First-principles data

When the reaction Al(N(CH3)2)3* → Al(N(CH3)2)2* + N(CH3)2* on Al/Ni-terminated NiAl(110) precovered with 2.4 acac per nm² (1.64 nm² cell, acac: acetylacetonate) is calculated with harmonic transition-state theory on RPBE//rev-vdW-DF2 (remark: may be too fast, as any rise to the separated fragments isn't counted), the log10 of the reactive sticking coefficient at 300 °C, neglecting site blocking by the layer is -49.0.
When a Ga atom (with a share of the trapped electrons; neighbours O at 1.86, 1.91 and 1.92 Å; nearest metal Zn at 2.41 Å; 1.97 Å from the defect) at an O vacancy (charge 0; the missing O was bonded to 2 In, 1 Ga and 1 Zn; nearest metals Zn at 1.7 Å, Ga at 2.0 Å, In at 2.4 Å, In at 2.6 Å and Ga at 3.2 Å) in non-crystalline In–Ga–Zn oxide with [In]:[Ga]:[Zn] = 4:1:1 is calculated with HSE06 ΔSCF on r²SCAN geometries (remark: not checked against measurements; a learned potential made the glass), the Ga 2p binding energy relative to the average for gallium in the defect-free film is -0.94 eV.
When an ordered monolayer of the carboxylic acid C19H38O2 (R-COOH → RCOO* + H*, R = octadecyl, H* on a surface anion) on clean wz-ZnO(10-10) surface (surface density 4.47 molecules per nm², 3 in each cell) is calculated with BEEF-vdW on rev-vdW-DF2 geometries (remark: not checked against measurements), the average reaction energy per adsorbate (uncoated surface and gas as reference, negative = favourable) is -3.03 eV.
We ran HSE06 on r²SCAN geometries on an O atom (bonded to 3 In and 1 Ga; 2.98 Å from the defect) at interstitial H (charge -1; as a hydroxyl; nearest metals Ga at 2.3 Å, Zn at 2.6 Å, In at 2.7 Å, Ga at 2.8 Å and In at 2.8 Å) in non-crystalline In–Ga–Zn oxide with [In]:[Ga]:[Zn] = 3:1:2 (remark: such values missed their lab check; a learned potential made the glass; it may ionize in a larger cell; metals trap two of the electrons, and in HSE06 such forms are almost never as stable as charge +1) and found that its ¹⁷O NMR quadrupolar coupling parameter C_Q is 3.85 MHz.
We ran r²SCAN+rVV10 on the ligand transfer F* + Al(CH3)2(OCH3) → OCH3* + AlF(CH3)2, which hands OCH3 to a top La atom (originally bonded to 9 F) on LaF$_{3}$(0001) slab (lateral cell area of 1.33 nm²) (remark: other bonds change too) and found that its new O–La bond length in the product is 2.49 angstrom.
When nitrogen at the oxygen position (N$_{\mathrm{O}}$) in hafnium zirconium oxide HfZrO$_{4}$ [Pc] (O site, CN = 2 Hf + 1 Zr, ⟨d⟩ = 2.11 Å, M = 1 μB (q = +2) and 0 μB (q = +1), metastable geometry for q = +1) is calculated with HISS (remark: such barriers missed their lab check, and real ones can be far lower), the electron capture barrier E$_{b}$ (classical, CCD, initial charge state q = +2) is 1.33 eV and the Marcus-theory energy barrier to electron capture, initial charge +2 is 1.07 eV.
We ran GGA-PBEsol on the band of the rock of NH2 bonded to Si (6 modes per cell) at the reacting site before the step N-H* + HfCl4 → N-HfCl3* + HCl on β-Si$_{3}$N$_{4}$(10-10) with 4.5 NH$_{2}$/nm² and 4.5 NH/nm² (lateral cell size 1.3 nm²) (remark: such values missed their lab check in r2SCAN+rVV10) and found that its harmonic vibrational frequency (intensity-weighted average) is 932 cm^-1.
We ran rev-vdW-DF2 on the 2D heterojunction of monolayer ZrSe$_{2}$ and polar α-In$_{2}$Se$_{3}$-structured monolayer In$_{2}$S$_{3}$ (1×1/1×1 stack, matching strain applied to the polar layer, its polarization P switched away → toward ZrSe$_{2}$) (remark: not checked against measurements; rough, as the gap is nearly or fully closed) and found that its change in electrostatic potential difference (top vacuum minus bottom vacuum) is 2.813 V.
We ran HSE on tin at the aluminum position (Sn$_{\mathrm{Al}}$) in rhombohedral LaAlO$_{3}$ (spin state with total moment 1 μB for defect charge 0 and 0 μB for defect charge -1) (remark: one charge is never the lowest (negative U)) and found that its (0/-1) charge transition level above the VBM is 4.68 eV and its (0/-1) charge transition level below the CBM is 0.78 eV.
We ran r²SCAN on an O atom (bonded to 3 In; to 3 In and 1 Zn without the defect; 3.71 Å from the defect) at an O vacancy holding one H (charge +1; as H on metal; the missing O was bonded to 1 In and 2 Zn; nearest metals Zn at 1.8 Å, Zn at 1.9 Å, In at 2.0 Å, In at 3.2 Å and In at 3.7 Å) in amorphous In-Zn oxide (In:Zn = 5:1) (remark: not checked against measurements; a learned potential made the glass; without the cell's charged background, about 0.2 eV higher per unit of positive charge; with the core hole its sign may differ) and found that its initial-state oxygen 1s core-electron binding energy minus its mean value in the film without defects is 0.05 eV and its O 1s binding energy shift in the initial-state approximation, relative to the same atom without the defect is -0.32 eV.
When the surface reaction SiH$_{2}$Cl$_{2}$_ad → SiH$_{2}$Cl_ad + Cl_ad on Si-terminated TaSi$_{2}$(10-12) in the presence of 6.5 coadsorbed I per nm² (simulation cell of 1.53 nm² in the surface plane) is calculated with rev-vdW-DF2 (remark: this method missed its lab check on clean surfaces' barriers; the surface itself rearranges; an adsorbed state may be short-lived; the layer rearranges into a higher form than its reference, and a lower one may exist; the search may have missed a lower arrangement of the layer), the activation barrier for the back reaction starting from separately adsorbed products is 0.70 eV.
We ran r²SCAN on an O vacancy near the interface of amorphous Al2O3 on β-Ga2O3(-201) (3.1 Å into the β-Ga2O3 from interface 2, total charge +1, reaction: H in the O vacancy → the vacancy + H on a nearby anion) (remark: one path at one site in one model; only H's modes are counted; not checked against measurements) and found that its ΔZPE of the forward barrier for H is -0.047 eV, its ZPE correction to E$_{a}$,fwd with D in place of H is -0.034 eV, its zero-point energy correction to the reverse barrier for hydrogen is -0.171 eV, its zero-point vibrational energy correction to the reverse activation barrier, deuterium isotope is -0.121 eV, its zero-point energy correction to the reaction energy, with hydrogen is 0.123 eV and its difference in zero-point energy between products and reactants, with deuterium is 0.087 eV.